Simulation summary

- monoclinic ZrO2, Ca_Zr center, charge -1, spin 1/2, about C1 symmetry, nucleus: Zr with 7 O at 2.04 to 2.24 Å, 2.12 Å from the atom with the most spin: r2SCAN on HSE06 geometries (remark: this charge is never the stable one; the isotropic part is numerically unsure by about 3 MHz; the isotropic part lacks core polarization; in a test radical the isotropic part was over 25% off the all-electron value) isotropic ⁹¹Zr HFCC 11.5 MHz